Simulation summary

Crystal  Space group  Case  Theory  Remark  Result
Sn3Pb4Se2Te5  Cm, monoclinic  -  hybrid DFT (HSE06)  -  calculated widest gap near the Fermi level 0.621 eV; calculated gap between filled and empty levels 0.621 eV
SnNb2Ti  F-43m, cubic  -  MACE-MPA-0 (machine-learned potential)  without LO-TO splitting  top optical phonon 235 cm-1
Ag3Au2La3  P31m, trigonal  palladium at the gold position, 1 in 6  HSEsol  -  density of states within about 0.4 eV of the Fermi level 0.606 states/eV per atom
Zn2ZrMg  Fm-3m, cubic  (110) surface, 20.7 Å film  HSEsol  -  calculated band gap 0.0 eV
Zn4Cu2Y3  -  thin (001)-oriented layer, about 8 Å thick (on the ordered crystal's own axes)  hybrid DFT (HSE06)  -  calculated band gap 0.0 eV
NbTaCN  P3m1, trigonal  (11-20) surface, 7.4 Å film  DFT (r2SCAN)  -  calculated band gap 0.0 eV
SnSi4C2Ge3  Cm, monoclinic  bismuth at the silicon position (next to 2 C), 1 in 12  PET-OMat-S (machine-learned potential)  -  substitution energy 1.1 eV
TiZr3Se8  P-3m1, trigonal  -  PET-MAD-S 1.6 (machine-learned potential)  doubtful: it includes the strain energy of another functional's geometry  energy of formation -1.5 eV/atom
ZnAu  P213, cubic  neutral interstitial hydrogen atom, 32-atom cell, Zn-rich  DFT (r2SCAN)  -  defect formation energy 1.0 eV
Al4GaCu7  P-1, triclinic  -  DFT (r2SCAN)  -  calculated band gap 0.0 eV
Zn2CdPbSe4  I-4, tetragonal  silver at the lead position, 1 in 4  r²SCAN+rVV10  doubtful: the moment doesn't fit the electron count, so bands are partly filled on this k-mesh  net spin moment of the cell 0.764 μB; largest spin moment on one atom 0.072 μB
rock-salt tin(II) selenide  -  lithium at the tin position, 1 in 16  DFT (r2SCAN)  doubtful  substitution energy -1.7 eV